Calculated properties

## silver indium telluride (AgInTe₂) (space group Pmc2₁, No. 26)
DFT (LDA) results
energy difference ΔE with respect to the Pna21 ordered configuration: 2.937 meV/atom